Simulation summary

| crystal | system | theory | remark | infrared intensity I_⊥ (per cell, field perpendicular to the surface plane) [km/mol] |
|---|---|---|---|---|
| α-cristobalite SiO2(101) with 4.9 single silanols per nm² | band of the bend of OH bonded to Si (mixed with the Si-O stretch of OH bonded to Si; motion of the slab's own bonds; the 3rd highest in wavenumber of 3 such; one mode per cell) at the reacting site before the step B-O-H* + HfCl4 → B-O-HfCl3* + HCl (earlier: BCl3 binds at O-H and loses Cl as HCl, then H2O replaces the grafted group's Cl with OH, releasing HCl (twice)), 1.6 nm² cell | rev-vdW-DF2 | not checked against measurements | 22 |